formula & system & theory & remark & ¹⁷O quadrupole coupling constant (C_Q) [MHz] \\
\hline
amorphous phase of InGaZnO$_4$ (3 K/ps quench) & O atom (bonded to 1 In, 1 Ga and 1 Zn at 1.80 to 2.02 Å), undefected host, quenched structure no. 5 & HSE06 on r²SCAN geometries & such values missed their lab check; a learned potential made the glass & 5.70 \\